Computed values

We ran r2SCAN with a full core hole on an O atom (neighbours Ga at 1.84 Å (which has 4 O), Zn at 1.93 Å (4 O), Zn at 2.05 Å (4 O); 2.95 Å from the defect) at an O vacancy (charge 0; the missing O was bonded to 1 Ga and 3 Zn; nearest metals Zn at 1.7 Å, Zn at 1.8 Å, Ga at 1.8 Å, Zn at 2.6 Å and In at 3.4 Å) in InGaZnO₄ in the amorphous state (1 eV broadening, energy scale calibrated to ZnO's measured peak) (remark: such values missed their lab check; a learned potential made the glass) and found that its O K-edge onset energy (σ = 0.25 Mb) is 532.30 eV, its O K-edge XAS intensity-weighted average energy (IWAE, 528–548 eV) is 538.32 eV, its O K-edge XAS peak position (1st of 4 peaks) is 534.5 eV, its energy of the 2nd of 4 peaks in the O K-edge XANES is 536.4 eV, its O K-edge XAS peak energy E_peak (3rd of 4) is 538.3 eV and its O K-edge XANES peak energy (peak 4 of 4) is 543.9 eV.